Simulation summary

- AsLiNiO4 (Pnma): r2SCAN largest local magnetic moment (spin contribution) 1.700 Bohr magnetons
- AlGaInN3 (Cm): PBE CBM effective mass 0.15 m₀